According to r²SCAN, Cr3 Cu2 S8 Ta1 (space group R-3m) (remark: not the ground state) has a density of states N(E) averaged over approximately EF ± 0.4 eV of 0.124 states/eV per atom, a degree of spin polarisation around EF of 25.98 % and a largest local spin magnetic moment μ_spin of 2.873 μ_B.
According to r²SCAN, the scheelite SrWO4(101) surface (space group I4_1/a) (thickness t = 4.9 Å) has a γ_surf of 0.6 J m-2.